Sc2Ag2AlGa (Amm2); rVV10; density of states within about 0.4 eV of the Fermi level 0.684 states/eV per atom